P-type carriers in SiTe2 [I-42d] was studied in HSE06 + spin-orbit coupling, where its Seebeck coefficient at 600 K (doping 1e+18 per cm³) equals 516 μV/K, its Seebeck coefficient at 600 K (doping 1e+19 per cm³) equals 322 μV/K, its Seebeck coefficient at 600 K (doping 1e+20 per cm³) equals 160 μV/K and its Seebeck coefficient at 600 K (doping 1e+21 per cm³) equals 90 μV/K.
MgGaCrS4 [Imma] was studied in r2SCAN, where its isochoric specific heat at 298 K equals 0.563 J/(g K).